Simulation summary

Within HISS, an interstitial O2 molecule in amorphous InGaZnO4 of low density (5.53 g/cm³) (at a site beside a void where it rests at charge 0 as a triplet O2 molecule, with O bonded to no metal, and O bonded to no metal) (remark: a learned potential made the glass; not checked against measurements, and a related check on crystals missed; one site in one model; includes a lasting rearrangement of the glass) is found to have a transition level below conduction band (0/-2) of 1.11 eV, a transition level below conduction band (0/-1) of 1.59 eV and a transition level below conduction band (-1/-2) of 0.63 eV.